DFT results

CoMn5 (space group P-62m) was studied in PET-OMat-S (machine-learned potential), where its formation energy equals 0.0 eV per atom. AlGa6N2Sb5 (space group Cm) was studied in PET-OMat-S (machine-learned potential), where its formation energy equals 0.0 eV per atom. ordered Ta0.5Nb0.5Rh3 (space group P4/mmm) was studied in HSE06 (remark: doubtful: it includes the strain energy of another functional's geometry), where its formation energy equals -0.8 eV per atom. carbon dioxide (space group Pbcn) was studied in RPA@r2SCAN, where its formation energy equals -1.4 eV per atom. C5H3Cl2HgI2Bi (space group C2/c) was studied in r2SCAN+D3(BJ), where its formation energy equals 0.0 eV per atom. Within GGA-PBEsol, Pb2GeSe4 (space group P21/m) is found to have a formation energy of -0.4 eV per atom. Bi2NiTi6 (space group P-62m) was studied in BEEF-vdW, where its formation energy equals -0.2 eV per atom. Within GGA-PBEsol, LaTaN2O (space group P21/c) is found to have a formation energy of -2.1 eV per atom. manganese tetraboride (space group Immm) was studied in GGA-PBEsol, where its formation energy equals -0.3 eV per atom. C4H4BI3N2 (space group P-1) was studied in r2SCAN+rVV10, where its formation energy equals -0.2 eV per atom. Within r²SCAN, niobium diarsenide (space group C2/m) (started as C2/m) is found to have a formation energy of -0.6 eV per atom. BAl3N2As2 (space group Cmm2) was studied in r²SCAN, where its formation energy equals -0.5 eV per atom.